Simulation summary

bare m-ZrO<sub>2</sub>(-111) surface, surface O atom (bonded to 2 Zr, and to Hf of the adsorbate; 0.1 Å above the adsorbate-free surface's top heavy atom) beside the adsorbed product of the step HfCl4 → HfCl3* + Cl*, at a coverage of 0.75/nm² / r2SCAN+rVV10 (remark: the product may have lower forms) / shortest O-Zr bond distance 2.20 Å / max. O-Zr bond distance 2.23 Å / r(O_surf–Hf_ads) 1.97 Å